| compound | symmetry | system | method | result | experimental value |
|---|---|---|---|---|---|
| cubic ZrTi3Co4Sb4 | #215 | - | PET-OMat-S (machine-learned potential) | formation energy -0.7 eV/atom | - |
| trigonal In2GaAs2Sb | #164 | neutral antimony vacancy (V(Sb)), -0.8% biaxial strain in the (0001) plane of the ordered structure, 24-atom supercell | GGA-PBE | mean outward shift of the defect site's first shell of neighbours 0.073 Å; largest shift of a host atom 0.086 Å | - |
| (001) anatase-type ZrO2 surface | - | d_slab = 8.1 Å | GGA-PBE | surface energy 1.1 J/m2 | ZrO2 (amorphous): mean surface energy = 0.7 J/m² (surface enthalpy, derived from experimental data) |
| Hf3ZrO8 | I-42m | neutral Zr interstitial, 24-atom cell | HSE06@PBE | calculated widest gap near the Fermi level 3.096 eV; calculated gap between filled and empty levels 1.252 eV | - |